First-principles data

[WC] α-cristobalite AlPO4 (remark: doubtful: it includes the strain energy of another functional's geometry): ΔE relative to P6422 = -12.05 meV/atom
[MACE-MPA-0 (machine-learned potential)] VSi2 (Fm-3m): ΔE relative to P6422 = 711.3 meV/atom